{"compound": "reaction cyclo[C(CH3)CH2CH2CHCH]* → MeCpH* + H* on Ir(211)", "system": "MeCpH: 1-methylcyclopentadiene", "method": "r2SCAN+rVV10//rev-vdW-DF2", "remark": "not checked against measurements", "reaction energy for separately adsorbed reactants and products [eV]": -0.96}
{"compound": "a-TiO2 slab with 4.1 surface OH per nm²", "system": "reaction O-H* + Ru(acac)3 → O-Ru(acac)2* + Hacac (Ru(acac)3 = tris(acetylacetonato)ruthenium), 1.46 nm² cell", "method": "rev-vdW-DF2//r2SCAN+rVV10", "remark": "not checked against measurements; one patch of a glass that a learned potential made", "E(adsorbed products) − E(separated reactants) [eV]": -0.97, "ΔE_r for non-interacting reactants going to non-interacting products [eV]": 0.58, "annealed-surface reaction energy, separated reactants to separated products [eV]": -0.34, "by-product desorption energy [eV]": 1.54}
{"compound": "the reaction SiCH3* → CH3* + Si* on Si-terminated CoSi2(111)", "method": "r2SCAN+rVV10//rev-vdW-DF2", "remark": "not checked against measurements", "reaction energy for separately adsorbed reactants and products [eV]": 0.53}
{"compound": "reaction TiI4* + Al* → TiI3* + AlI* on Al-terminated γ-TiAl(110)", "method": "r2SCAN+rVV10//rev-vdW-DF2", "remark": "this method puts whole depositions too far uphill; the energy of spin polarization is rev-vdW-DF2's; an adsorbed state has a lower form, perhaps behind a barrier; the slab's lower magnetic state isn't used", "reaction energy for separately adsorbed reactants and products [eV]": -2.50}